First-principles data

Calculations on CaTiO3 in the perovskite structure with 1 Sr and 1 Hf substituting for Ca and Ti, respectively, per 8 f.u. (SQS, no configurational averaging, zero stress, space group: P1) with r²SCAN+rVV10 (remark: not checked against measurements) yield an average bond length dav of Hf of 2.052 Å, a shortest bond distance involving hafnium of 2.049 Å, an effective coordination number (ECoN) of Hf of 6, a max. Hf displacement from ideal site of 0.02 Å and a max. O displacement from ideal site of 0.55 Å.
Calculations on the 180° domain wall on (010) in polar orthorhombic (Pca21) Hf0.833La0.083Ta0.083O2 (with the tetragonal pattern kept and the polar layers in register, one random arrangement of 216 sites) with r²SCAN+rVV10 yield a mean Hf bond length in the bulk-like region of a domain of 2.154 Å, a mean La bond length in the bulk-like region of a domain of 2.424 Å, a mean Ta bond length in the bulk-like region of a domain of 2.068 Å, a mean bond length of Hf at the wall of 2.147 Å, a mean bond length of La at the wall of 2.466 Å and a mean bond length of Ta at the wall of 2.005 Å.